{"formula": "a-InZnO (In:Zn = 1:5)", "case": "O atom (neighbours Zn at 1.94 Å (which has 4 O), Zn at 1.95 Å (4 O), In at 2.11 Å (5 O); 3.9 Å from the defect) at an O vacancy (charge 0; the missing O was bonded to 1 In and 3 Zn; nearest metals Zn at 1.6 Å, Zn at 2.1 Å, Zn at 2.3 Å, In at 2.6 Å and Zn at 3.3 Å), 1 eV broadening, energy scale calibrated to ZnO's measured peak", "xc": "r²SCAN with a full core hole", "remark": "not checked against measurements; a learned potential made the glass", "peak cross-section of the O K-edge absorption (1st of 3 peaks) [Mb]": 0.85, "peak cross-section of the O K-edge absorption (2nd of 3 peaks) [Mb]": 0.83, "peak cross-section of the O K-edge absorption (3rd of 3 peaks) [Mb]": 0.37}
{"formula": "reaction Rh(EtCp)(cod)* → Rh(cyclo[C(CHCH3)CHCHCHCH])(cod)* + H* on Rh(211) precovered with 7.9 O per nm²", "case": "1.78 nm² cell, cod: 1,5-cyclooctadiene", "xc": "harmonic transition-state theory on optB88-vdW//rev-vdW-DF2", "remark": "the same calculation in rev-vdW-DF2 missed its lab check on clean surfaces' barriers; the barrier may be too high, as the path starts above the reactants' lowest state; the surface itself rearranges; the layer rearranges into a higher form than its reference, and a lower one may exist; any barrier to entering the layer is left out; may be too fast, as any rise to the separated fragments isn't counted", "log10 of the reaction probability per collision from the gas (300 °C, if the layer doesn't block it)": -2.4}
{"formula": "a-Ga2O3", "case": "O atom (bonded to 3 Ga; 2.69 Å from the defect) at an O vacancy (charge 0; the missing O was bonded to 3 Ga; nearest metals Ga at 1.5 Å, Ga at 1.6 Å, Ga at 2.1 Å, Ga at 3.2 Å and Ga at 3.4 Å)", "xc": "r²SCAN", "remark": "such values missed their lab check; a learned potential made the glass", "quadrupole coupling C_Q of ¹⁷O [MHz]": 4.59, "field-gradient asymmetry η": 0.53}
{"formula": "clean Ir(111)", "case": "band of the antisymmetric C-H stretch of CH2 bonded to C and Ir (one mode per cell) at the reacting site after the step Ru(EtCp)2 → C14H17Ru* + H* (Ru(EtCp)2 dissociates at a C-H bond of an ethyl's CH3), 1.0 nm² cell", "xc": "GGA-PBEsol", "remark": "such values missed their lab check in r2SCAN+rVV10; the product may have lower forms", "harmonic wavenumber [cm-1]": 2964}